Calculated properties

## ordered In₀.₂₅Al₀.₇₅P₀.₇₅As₀.₂₅ [Cm], neutral missing In atom, periodic cell with 48 atoms
hybrid DFT (HSE06) results
remark: doubtful: the moment doesn't fit the electron count, so bands are partly filled on this k-mesh
calculated widest DOS gap near the Fermi level EF: 1.012 eV
calculated ε(lowest unoccupied) − ε(highest occupied): 0.000 eV
net magnetic moment of the simulation cell (spin only): 2 μB
largest on-site spin moment: 0.457 μB

## ordered Cd₀.₄Zn₀.₆O [R3̄m], Zn-site Mn (site 1 of 2), 1 of 12 replaced
DFT (r2SCAN) results
remark: doubtful: the moment doesn't fit the electron count, so bands are partly filled on this k-mesh
calculated widest DOS gap near the Fermi level EF: 0.611 eV
calculated ε(lowest unoccupied) − ε(highest occupied): 0.000 eV
expt.: Cd0.4Zn0.6O (alloy, wurtzite, P63mc): optical gap 2.95 eV (direct, electrodeposited polycrystalline film, optical transmission)

## HfBa₂Se₄ [P2₁/m]
DFT (r2SCAN) results
calculated widest DOS gap near the Fermi level EF: 2.534 eV
calculated ε(lowest unoccupied) − ε(highest occupied): 2.534 eV

## VMg₃O₄ [P2/c], neutral interstitial Li, periodic cell with 32 atoms
hybrid DFT (HSE06) results
remark: doubtful
calculated widest DOS gap near the Fermi level EF: 2.612 eV
net magnetic moment of the simulation cell (spin only): 0.250 μB
largest on-site spin moment: 2.738 μB

## chalcopyrite zinc tin phosphide, Sn-site Cr, 1 of 8 replaced
hybrid DFT (HSE06) results
calculated widest DOS gap near the Fermi level EF: 0.720 eV
calculated ε(lowest unoccupied) − ε(highest occupied): 0.720 eV
net magnetic moment of the simulation cell (spin only): 2 μB
largest on-site spin moment: 2.758 μB
expt.: undoped ZnSnP2 (chalcopyrite, I-42d): band gap 1.66 eV (at Γ)

## Zn₂MgS₂Se [P3m1], neutral missing Zn atom (site 2 of 4), periodic cell with 48 atoms
r2SCAN+D3(BJ) results
calculated widest DOS gap near the Fermi level EF: 2.452 eV
calculated ε(lowest unoccupied) − ε(highest occupied): 0.000 eV

## Cu3N [Pm-3m], Ag substituting for Cu, 1 in 24
r2SCAN0 results
calculated widest DOS gap near the Fermi level EF: 1.741 eV
calculated ε(lowest unoccupied) − ε(highest occupied): 1.741 eV
expt.: undoped Cu3N (anti-ReO3, Pm-3m): optical gap 1.92 eV (UV-vis absorption)

## Zn₄Cd₂S₃Se₃ [P3m1], S-site Te (site 1 of 3), 1 of 12 replaced
DFT (PBEsol) results
calculated widest DOS gap near the Fermi level EF: 0.677 eV
calculated ε(lowest unoccupied) − ε(highest occupied): 0.677 eV